With DFT-PBEsol, we obtain for FeNiPdPt (Pmmm, #47) (uniaxial [010] strain of +2%) a density of states within about 0.2 eV of the Fermi energy of 0.862 states/eV per atom, an average v$_{F}$ of 3.114 10⁵ m/s, a near-E$_{F}$ spin polarization of -54.25 %, a largest local spin magnetic moment μ$_{spin}$ of 3.103 μB, a total energy per atom referenced to zero strain of 2.895 meV atom⁻¹ and a uniaxial stress σ (positive in tension) of 3.692 GPa.
With WC, we obtain for C$_{2}$HfNb (P4/mmm, #123) a density of states within about 0.2 eV of the Fermi energy of 0.297 states/eV per atom and an average v$_{F}$ of 7.029 10⁵ m/s.